crystal & space group & functional & remark & result \\
\hline
TiO(NO3)2 & I212121 & r2SCAN+U+rVV10 & - & density 2.50 g/cm³; energy above competing phases 92 meV/atom \\
As₂CdSi & Pna2₁ & a search for surface states (r2SCAN) & may differ on a face or cut of like energy & calculated reach of empty surface states into the gap 0.03 eV; calculated reach of filled surface states into the gap 0.00 eV; calculated part of the gap that surface states fill 0.03 eV \\